First-principles data

## tetragonal (P42/nmc) HfO2, clamped to the polar phase's (011) plane at +3% biaxial strain, in its own lowest orientation
PBEsol results
remark: the same calculation in r2SCAN+rVV10 missed its lab check; the tetragonal cell is distorted, and is tetragonal only on average
ΔE vs. polar Pca21 film: 50.5 meV per formula unit